DFT results

aqueous [TeF6]²⁻, octahedral, singlet; B3LYP-D4/C-PCM with no outer waters; minimum Te–F bond length: 2.115 angstrom; longest bonded Te–F distance: 2.123 angstrom